1. ZrSSe (P2/m, no. 10), isolated sheet, thickness 1 layer: r²SCAN+rVV10 m_e* 0.42 m₀
2. SnInI3 (110) surface (C2/m, no. 12), film thickness 17.2 Å: GGA-PBEsol E_vac − E_VBM 5.29 eV
3. BaMoO3 (P63/mmc), neutral O vacancy (site 1 of 2), 40-atom cell, from the pure elements: optPBE-vdW (remark: doubtful: it includes the strain energy of another functional's geometry) formation enthalpy 5.95 eV
4. Co3Fe13 (P4/mmm, no. 123), neutral Fe antisite on the Co site (site 3 of 3), 32-atom supercell, Fe-rich conditions: r²SCAN formation enthalpy 0.08 eV
5. IrLa3, (100)-oriented film, ~11 Å thick, outermost La replaced by Y: vdW-DF-C09 vacuum work function 2.42 eV
6. RhVTa2 (P4_2/mmc, no. 131), substitutional Sc impurity at the Ta site, sublattice concentration 1/16: r²SCAN substitutional energy 0.37 eV
7. rhombohedral double perovskite TaBiBa2O6, substitutional Se impurity at the Ta site, sublattice concentration 1/4: HISS (remark: doubtful) net spin magnetic moment per cell 0.500 Bohr magnetons, maximum atom-resolved spin moment 0.084 Bohr magnetons
8. UAgLiF8 (I-4m2, no. 119): GGA-PBEsol highest Γ-point phonon frequency of the simulation cell 535.3 cm-1
9. Al3PdY3Si2 (P-62m, no. 189): GGA-PBEsol volume per atom 18.9 Å³ per atom
10. ZrSc2N3, (001)-oriented film, t_film ≈ 10 Å, surface ∥ parent {110}_cubic, outermost Sc → Al: TM average DOS within approximately ±0.2 eV of the Fermi level 0.337 states/eV per atom
11. Au2Sr3Ge2 (C2/m, no. 12): r²SCAN formation energy -0.74 eV/atom
12. V2Mo2S5Se3 (Pm, no. 6): GGA-PBEsol average DOS within approximately ±0.4 eV of the Fermi level 0.543 states/eV per atom
13. Al3GaPAs3 (Amm2, no. 38): TASK calculated largest gap near E_F 2.116 eV, calculated energy of the lowest unoccupied state relative to the highest occupied state 2.116 eV
14. Ga2ZnPdSc4 (11-20) surface (R-3m, no. 166), film thickness 4.7 Å: r²SCAN nearest-neighbor distance averaged over all atoms 2.760 Å, film thickness (nucleus to nucleus) 2.740 Å, shortest nearest-neighbor distance 2.608 Å
15. Al4Cu2Ir2Ru (C2, no. 5): GGA-PBEsol average DOS within approximately ±0.4 eV of the Fermi level 0.644 states/eV per atom
16. InPt2Y2 (100) surface (P4/mbm, no. 127), film thickness 15.4 Å: r²SCAN (remark: doubtful) average DOS within approximately ±0.2 eV of the Fermi level 0.552 states/eV per atom
17. Ba2GeTe2F2 (P-4m2, no. 115), neutral Te antisite on the Ge site, 28-atom simulation cell: GGA-PBEsol calculated largest gap near E_F 0.615 eV, calculated energy of the lowest unoccupied state relative to the highest occupied state 0.615 eV
18. Te2As2Se, isolated sheet: LAK calculated largest gap near E_F 0.994 eV, calculated energy of the lowest unoccupied state relative to the highest occupied state 0.994 eV
19. Mo2TiWSe8 (Imm2, no. 44), neutral Mo antisite on the Se site (site 1 of 4), relative to the pure elements, supercell of 24 atoms: r²SCAN+rVV10 (remark: doubtful: the cells may differ in a second way, such as a distortion that only some of them made, so their differences needn't come from the stated change) formation enthalpy 3.82 eV
20. Sc2Se3 (R-3m, no. 166): r²SCAN+rVV10 (remark: doubtful: it includes the strain energy of another functional's geometry) formation energy -1.91 eV/atom
21. InZnAu14 (P4/mmm, no. 123), neutral H interstitial, relative to the pure elements, supercell of 32 atoms: r²SCAN formation enthalpy 0.85 eV
22. AcAt3, (0001)-oriented film, ~12 Å thick, outermost At replaced by I: optB86b-vdW calculated band gap E_g 2.35 eV
23. Mg2SeTe (Cm, no. 8), substitutional Sb impurity at the Se site (site 2 of 2), sublattice concentration 1/12: HSE substitutional energy 3.24 eV
24. Hf6C (P-31m, no. 162), neutral Hf monovacancy, 28-atom supercell, C-rich conditions: r²SCAN formation enthalpy 3.48 eV